Calculated properties

Q: What does DFT (PBEsol) give for an Y<sub>Pt</sub><sup>×</sup> center (site 2 of 5) in monoclinic Y<sub>2</sub>Pt<sub>8</sub>P (Cm) (33-atom cell)?
A: The DOS near E<sub>F</sub> (about ±0.4 eV) is 0.501 states/eV per atom.